Computed values

- La2MnRh3Sb4 [P-4m2]: DFT-r2SCAN sizes of spin moments (with spin-orbit coupling, Mn) 3.97 μB, net spin moment (with spin-orbit coupling) 4.02 μB per formula unit